crystal; space group; functional; result
HfI4; P2/c; PBE+D3(BJ); Hf–neighbour distance averaged over the 6 closest atoms 2.852 Å
Hf3SiO8; Immm; DFT (r2SCAN); Hf–neighbour distance averaged over the 6 closest atoms 2.070 Å
Zr2Nb2HfN5; Cm; DFT (PBE); "Hf–neighbour distance averaged over the 6 closest atoms 2.228 Å; Nb–neighbour distance averaged over the 6 closest atoms 2.268 Å"
Pb4HfZrSn2O12; Amm2; DFT (PBE); Hf–neighbour distance averaged over the 6 closest atoms 2.092 Å
ordered HfSnS2.5Se1.5; Pm; r²SCAN+D3(BJ); Hf–neighbour distance averaged over the 6 closest atoms 2.595 Å
ordered Zr0.5Hf0.25Ti0.25O2; Immm; DFT-LDA; Hf–neighbour distance averaged over the 6 closest atoms 2.062 Å
ordered Hf0.5Zr2.5CN2; Pm; DFT (r2SCAN); "Hf–neighbour distance averaged over the 6 closest atoms 2.299 Å; Zr–neighbour distance averaged over the 6 closest atoms 2.312 Å"
NbZrTiHfO8; P2; DFT (PBE); "Hf–neighbour distance averaged over the 6 closest atoms 2.086 Å; Ti–neighbour distance averaged over the 6 closest atoms 2.031 Å"
ordered Hf0.5Zr0.5WO5; P1; DFT-LDA; Hf–neighbour distance averaged over the 6 closest atoms 2.083 Å
HfCl4; P2/c; PBE+D3(BJ); Hf–neighbour distance averaged over the 6 closest atoms 2.485 Å
ordered Hf0.5Ti0.5O2; C2/m; DFT (PBEsol); Hf–neighbour distance averaged over the 6 closest atoms 2.048 Å
SnHf3Si2Ge2O16; Pmm2; DFT (PBE); Hf–neighbour distance averaged over the 6 closest atoms 2.078 Å